DFT results

1. amorphous SiO2 surface carrying 4.1 × 10¹⁴ OH/cm², band of the bend of OH bonded to Si (mixed with the Si-O stretch of OH bonded to Si; the 2nd highest in wavenumber of 3 such; 2 modes per cell), lateral cell size 1.5 nm²: GGA-PBEsol (remark: not checked against measurements; one small patch, and a learned potential made the glass) out-of-plane IR intensity per cell 200 km/mol